Simulation summary

Q: What does DD-r2SCAN give for a vacancy of O next to a vacancy of Si in α-quartz SiO2 in P3221 (net spin 1 μB at charge -1 and 0 μB at charge -2) (remark: it has rearranged away from the named sites)?
A: The mass-weighted displacement ΔQ between charge states -1 and -2 is 2.72 amu^½ Å and the max. atomic displacement, -1/-2 is 0.34 Å.